Simulation summary

HfI₄ on the (0001) face of low-quartz SiO₂ bearing 9.7 geminal silanol groups per nm², coverage 0.70 × 10¹⁴ cm⁻², molecular state | RPBE-D3//r2SCAN+rVV10 (remark: the same calculation in r2SCAN+rVV10 missed its lab check) | binding energy to the surface (negative if bound) -0.67 eV
EtOH adsorbed on hydroxylated α-Al2O3(0001), with 15.3 bridging OH per nm², coverage 0.73 × 10¹⁴ cm⁻², molecular state | RPA@PBEsol//r2SCAN+rVV10 (remark: not checked against measurements) | binding energy to the surface (negative if bound) -0.57 eV